According to rVV10, ordered TiPtS1.5Se2.5 [Pm] has a density of states within about 0.4 eV of the Fermi level of 0.313 states/eV per atom.